Computed values

We ran optB88-vdW//rev-vdW-DF2 on the SiBr2* → SiBr* + Br* elementary reaction on Si-terminated ZrSi2 ((021) facet, axes c < a < b) (remark: not checked against measurements) and found that its ΔE of reaction with adsorbates at infinite separation is -0.88 eV.

We ran r2SCAN+rVV10//rev-vdW-DF2 on the reaction I2* → 2 I* on Al-terminated D023-ZrAl3(110) (remark: not checked against measurements) and found that its ΔE of reaction with adsorbates at infinite separation is -2.65 eV.

When the reaction CC(CF3)O* → CF3CO* + C* on Rh(100) is calculated with r2SCAN+rVV10//rev-vdW-DF2 (remark: not checked against measurements), the ΔE of reaction with adsorbates at infinite separation is -1.40 eV.

When the reaction Ni(iPr-dad)2* → Ni(iPr-dad)* + iPr-dad* on Ni/Si-terminated NiSi(010) (axes b < a < c) (iPr-dad: 1,4-diisopropyl-1,4-diazabutadiene) is calculated with RPBE//rev-vdW-DF2 (remark: this method puts whole depositions too far uphill; the surface itself rearranges; may include a sideways shift of the top layer, which this method favours), the ΔE of reaction with adsorbates at infinite separation is -2.58 eV.